Calculated properties

When P6/mmm ScB2(11-20) on P63mc GaN(11-20) is calculated with r2SCAN+rVV10, the minimum interfacial distance is 1.55 Å and the interface dipole Δ is 0.0728 eV.
When a cubic Al(111)/orthorhombic Si₂CN₄(100) stack is calculated with r2SCAN+rVV10, the minimum interfacial distance is 1.88 Å and the interface dipole Δ is -0.657 eV.
We ran r2SCAN+rVV10 on a tetragonal Ta₄N₅(001)/hexagonal AlN(10-10) stack and found that its minimum interfacial distance is 1.89 Å and its interface dipole Δ is -0.542 eV.
When a tetragonal In(101)/cubic Si(111) stack is calculated with r2SCAN+rVV10, the minimum interfacial distance is 2.70 Å.
We ran r2SCAN+rVV10 on a cubic Pt(111)/tetragonal Bi₂MgO₆(101) stack, lattice match 2 and found that its minimum interfacial distance is 1.97 Å and its interface dipole Δ is -0.430 eV.
We ran r2SCAN+rVV10 on a tetragonal IrO₂(110)/trigonal MgCl₂(0001) stack and found that its minimum interfacial distance is 2.93 Å and its interface dipole Δ is 0.215 eV.
We ran r2SCAN+rVV10 on a TaN(10-10) [P-62m]/hexagonal WSe₂(0001) stack and found that its minimum interfacial distance is 2.76 Å.
We ran r2SCAN+rVV10 on a cubic BaNbO₃(100)/cubic ScF₃(100) stack and found that its minimum interfacial distance is 2.69 Å and its interface dipole Δ is -1.74 eV.
When Pm-3m FeCo(110) on Pnma CaZrO3(100), fit 2 is calculated with r2SCAN+rVV10, the minimum interfacial distance is 2.06 Å and the interface dipole Δ is 1.89 eV.
We ran r2SCAN+rVV10 on a hexagonal Ni₃N(10-11)/cubic AlSb(110) stack and found that its minimum interfacial distance is 2.34 Å and its interface dipole Δ is 0.111 eV.
When an orthorhombic Co₂Si(001)/tetragonal ZnSb₂O₆(100) stack is calculated with r2SCAN+rVV10, the minimum interfacial distance is 1.67 Å and the interface dipole Δ is -1.23 eV.
When a cubic Al(111)/cubic Xe(111) stack is calculated with r2SCAN+rVV10, the minimum interfacial distance is 4.04 Å and the interface dipole Δ is 0.215 eV.
When Pnma NiSi(001) on R-3m CdCl2(0001) is calculated with r2SCAN+rVV10, the minimum interfacial distance is 2.27 Å and the interface dipole Δ is 0.137 eV.
When a tetragonal RuO₂(100)/rhombohedral Ba₂BiSbO₆(10-14) stack is calculated with r2SCAN+rVV10, the minimum interfacial distance is 1.97 Å and the interface dipole Δ is 1.27 eV.
When an orthorhombic Cu₃Ge(100)/trigonal PbSb₂O₆(11-20) stack is calculated with r2SCAN+rVV10, the minimum interfacial distance is 1.83 Å and the interface dipole Δ is -0.472 eV.
When a hexagonal Cr₂AlC(0001)/tetragonal HfO₂(001) stack, lattice match 2 is calculated with r2SCAN+rVV10, the minimum interfacial distance is 1.90 Å and the interface dipole Δ is 0.0950 eV.
When a cubic LaZn(110)/hexagonal AlN(11-20) stack is calculated with r2SCAN+rVV10, the minimum interfacial distance is 2.18 Å and the interface dipole Δ is -0.787 eV.
We ran r2SCAN+rVV10 on a tetragonal BiOCl(001)/cubic ZnAl₂O₄(100) stack and found that its minimum interfacial distance is 2.35 Å and its interface dipole Δ is -0.586 eV.
When a cubic Al(100)/cubic ScF₃(100) stack is calculated with r2SCAN+rVV10, the minimum interfacial distance is 1.78 Å and the interface dipole Δ is -0.275 eV.
When Im-3m Mo(100) on P42/mnm SnO2(100) is calculated with r2SCAN+rVV10, the minimum interfacial distance is 1.85 Å and the interface dipole Δ is -2.11 eV.
We ran r2SCAN+rVV10 on Pm-3m PrCd(110) on P-4m2 Ga2AsP(100) [zincblende (110)] and found that its minimum interfacial distance is 2.92 Å and its interface dipole Δ is -1.01 eV.
When an orthorhombic Co₂Si(101)/cubic AlSb(111)B stack, lattice match 2 is calculated with r2SCAN+rVV10, the minimum interfacial distance is 2.29 Å and the interface dipole Δ is -0.150 eV.
We ran r2SCAN+rVV10 on a rhombohedral Pt₃Te₄(0001)/trigonal MgBr₂(0001) stack and found that its minimum interfacial distance is 3.71 Å and its interface dipole Δ is 0.180 eV.
When a cubic PrCd(110)/orthorhombic Sb₂S₃(100) stack is calculated with r2SCAN+rVV10, the minimum interfacial distance is 2.67 Å and the interface dipole Δ is -0.856 eV.